heavily doped InP (F-43m) with 1.56% substitution of In by C ([C] = 3.1×10²⁰ cm⁻³), periodic neutral dopants, r2SCAN+rVV10 lattice of the undoped material, dopant site symmetry 3m, SOC not included by TASK on r²SCAN geometries (remark: not checked against measurements; another form is close in energy, and other methods may prefer it) → calculated average position of the spin-majority impurity-derived gap band with respect to the valence band top 0.40 eV, calculated bottom of the majority-spin impurity band in the band gap, measured from the valence band maximum 0.34 eV, calculated energy from the top of the valence band to the top of the majority-spin impurity band within the bandgap 0.42 eV, majority-spin in-gap impurity band (IB) filling factor 100 %, percentage carbon character of the dopant-induced in-gap band in the majority spin channel 28 %, in-gap IB weight on the NN atoms of C (majority spin, ↑) 21 %